Compound	Space group	System	Functional	Result
orthorhombic S4SeZn5(100) surface	No. 44	film 5.7 angstroms in thickness	PBEsol	conduction band minimum below the vacuum level 3.71 eV
trigonal SSeZn2(11-20) surface	No. 156	film 5.8 angstroms in thickness	PBE0+D3(BJ)-ATM	conduction band minimum below the vacuum level 2.75 eV
monoclinic CaInPd2Sr	No. 9	-	SevenNet-0 (machine-learned potential)	formation energy per atom -0.69 eV atom⁻¹
rhombohedral PtTe	No. 166	Te_Pt (q = 0) defect, 28-atom supercell, Pt-rich conditions	PET-OMat-S (machine-learned potential)	energy of formation 1.81 eV
monoclinic Al2N7Sc5	No. 12	V_Sc (q = 0) defect (site 2 of 3), 42-atom simulation cell	HSE06	computed largest eigenvalue gap in the neighborhood of the Fermi level 1.478 eV; computed energy of the lowest unoccupied state relative to the highest occupied state 0.000 eV
InP	-	(110) slab, roughly 8 angstroms thick	HSE06	conduction band minimum below the vacuum level 3.66 eV
monoclinic Ag3Se2Tl	No. 12	-	r2SCAN	mean atomic volume 23.9 Å3/atom
monoclinic Hf2S2Se4Ta	No. 8	freestanding sheet, 2-layer stack	PBE+D3(BJ)	computed energy gap 0.00 eV
monoclinic Ga2O3(100) surface	-	film 6.0 angstroms in thickness	r2SCAN	E_surf 0.64 J/m2
ReSi4V	-	(100) slab, ~8 Å slab cut parallel to {001} of the tetragonal parent structure, with Sn occupying the outermost Si sites	vdW-DF-cx	D(E) averaged from about 0.2 eV below to about 0.2 eV above E_F 0.663 states/eV per atom
cubic Ba2MnMoO6	No. 225	N_O defect, x_N = 16.7%	PBEsol	a 8.064 Å; doped-site bond distance d_avg, averaged over the 2 nearest neighbours 1.897 Å; change in average atomic volume 1.550 %
monoclinic Al2In3N8Y3	No. 8	-	r2SCAN	mean atomic volume 12.5 Å3/atom